DFT-r2SCAN gives the (100) face of Al₅P₃Se₃ (Pmm2) a surface energy of 0.8 J m-2.

r2SCAN+rVV10 predicts that the (213̄0) face of Zn(OH)Cl (P6₃mc) has a surface energy of 0.4 J m-2.

DFT-r2SCAN predicts that the (112̄0) face of Nb₂Fe₃Al (P6₃/mmc) has a surface energy of 2.5 J m-2.

DFT-r2SCAN predicts that the (210) face of Mo₇Tc (P4/mmm) has a surface energy of 3.3 J m-2.

DFT-r2SCAN predicts that the (130) face of orthorhombic BaNb₂O₆ (C222₁) has a surface energy of 1.0 J m-2.

DFT-r2SCAN predicts that the (131) surface of Mo3Al2Si4 (C2) has a surface energy of 2.2 J m-2.

r2SCAN+rVV10 predicts that the (001) face of CaIn₂Bi (P4/mmm) has a surface energy of 0.6 J m-2.

DFT-r2SCAN predicts that the (210) face of MgZr₂Ga₂ (P4/mbm) has a surface energy of 1.8 J m-2.

DFT-r2SCAN predicts that the (110) face of η-carbide-type Mo₃Fe₃N has a surface energy of 2.6 J m-2.

r2SCAN+rVV10 gives the (101̄) face of Sb(N₃)Cl₄ (P2₁/c) a surface energy of 0.1 J m-2.

r2SCAN+rVV10 gives the (001) face of Pb₃Tb₁₄Se₂₄ (C2) a surface energy of 0.6 J m-2.

DFT-r2SCAN predicts that the (100) face of Ag₃HfTe₄ (P4̄3m) has a surface energy of 0.3 J m-2.

DFT-r2SCAN predicts that the (001) face of BaSr₃Zr₄Se₁₂ (Pm) has a surface energy of 0.4 J m-2.

r2SCAN+rVV10 gives the (310) face of La₅Sb₄S (I4/m) a surface energy of 0.7 J m-2.

r2SCAN+rVV10 gives the (011) face of Gd₂ReC₂ (Pnma) a surface energy of 1.9 J m-2.

r2SCAN+rVV10 gives the (001) face of In₃AsSe₂S (Cm) (remark: perhaps lowered by a distortion) a surface energy of 0.6 J m-2.

DFT-r2SCAN predicts that the (100) face of NaAu₂Ga (Pnma) has a surface energy of 0.6 J m-2.

r2SCAN+rVV10 predicts that the (001) face of KAlSb₄ (Pnma) (remark: may be polar) has a surface energy of 0.6 J m-2.

DFT-r2SCAN predicts that the (102) face of DyHg₆ (P4/mmm) has a surface energy of 0.6 J m-2.

DFT-r2SCAN predicts that the (011) surface of Ag2CdSiS4 (Pna21) (remark: perhaps lowered by a distortion) has a surface energy of 0.4 J m-2.

DFT-r2SCAN gives the (32̄1̄2) face of Sc₂Zr₅O₁₃ (R3) a surface energy of 1.1 J m-2.

DFT-r2SCAN predicts that the (101) face of ZnCN₂ (P4₂/mmc) has a surface energy of 0.4 J m-2.

DFT-r2SCAN predicts that the (010) face of TaWMo (Fmm2) has a surface energy of 3.0 J m-2.

r2SCAN+rVV10 predicts that the (611) face of Ba₄Bi₃ (I4̄3d) has a surface energy of 0.6 J m-2.

r2SCAN+rVV10 gives the (331̄) face of In₃AsP₂ (Cc) a surface energy of 0.8 J m-2.

DFT-r2SCAN predicts that the (101) face of ScNiIrSi₃ (I4/mmm) (non-spin-polarized) (remark: perhaps lowered by a distortion) has a surface energy of 1.6 J m-2.

DFT-r2SCAN predicts that the (210) face of Si₇C (P4̄3m) has a surface energy of 1.3 J m-2.

DFT-r2SCAN predicts that the (001) surface of Zr2V2C3 (C2/m) has a surface energy of 2.4 J m-2.

DFT-r2SCAN predicts that the (110) face of InGa₂N₃ (Cmc2₁) has a surface energy of 1.8 J m-2.

r2SCAN+U predicts that the (111) face of NiV₂O₆ (P4₂/mnm) (remark: perhaps lowered by a distortion) has a surface energy of 0.5 J m-2.

r2SCAN+rVV10 predicts that the (021) face of Ag₂TeI₄ (C2/m) (remark: perhaps lowered by a distortion) has a surface energy of 0.1 J m-2.

DFT-r2SCAN gives the (001) face of LiCaAl₃N₄ (I4₁/a) a surface energy of 2.0 J m-2.